Compound, Symmetry, Case, Functional, Remark, Minimum optical phonon frequency ω_min at the Γ point (imaginary modes negative) [cm⁻¹]
In2Ga3P3Bi2, R3m, -, PET-MAD-S 1.6 (machine-learned potential), -, 24.37
VSb2, I4/mcm, -, HISS, -, 118.5
AgHS, Aem2, -, HSE06+D3(BJ), doubtful: it relaxed to a cell whose proportions differ from the given one's by over 8%, 40.13
wurtzite CdS, P63mc, +0.75% shear strain between [0001] and [1-100], Stillinger-Weber (force field), -, 96.46